{"formula": "VCrIr6", "sg": "Fm-3m, No. 225", "xc": "GGA-PBEsol", "maximum atomic magnetic moment μ_max [Bohr magnetons]": 1.57, "spontaneous magnetization [T]": 0.15, "abs(P(E_F)) [%]": 37, "min(E_non-FM) − E_FM [meV per magnetic atom]": 89}
{"formula": "TlCuHfS3", "sg": "Cmcm, No. 63", "xc": "HSE", "calculated energy band gap [eV]": 1.74}
{"formula": "cadmium cobaltite spinel", "xc": "HSE", "calculated energy band gap [eV]": 3.74}
{"formula": "Cd2As3I", "sg": "C2/c, No. 15", "xc": "HSE", "calculated lowest direct bandgap [eV]": 1.84}